DFT results

Formula	Space group	System	Functional	Result
Zr₃N₂	R3̄c	-	r²SCAN+rVV10	bulk modulus B 210 GPa
CuBC₄N₄	P4̄3m	(211) surface plane	r²SCAN	surface energy 0.39 J/m^2
CuZn2GaTe4	I-42m	Sb on Te's site	r²SCAN, against HSE06's band edges	energy of the defect's acceptor level (E_VBM = 0) 0.17 eV; deepest defect level measured from the nearest band edge 0.17 eV
Pb2WO5	C2/m	-	r²SCAN+U, of the electrons alone, at long wavelengths	birefringence δ 0.112; refractive index 2.050
Ta₃Te₂	I4/mmm	-	r²SCAN	E_form -0.28 eV atom⁻¹
ScGe₂	Cmcm	(010) surface plane	PBEsol	surface energy 1.34 J/m^2
As₃Te₄	R3̄m	(101̄7) surface plane	r²SCAN+rVV10	E_vac − EF 4.49 eV
NiPt₇	Fm3̄m	-	r²SCAN	ρ_calc 19.90 g/cm^3; atomisation energy per atom 5.60 eV atom⁻¹